DFT results

We ran PBE0 on Tl3ZrF7 (space group Fmm2) and found that its net magnetization is 0.0 Bohr magnetons per atom.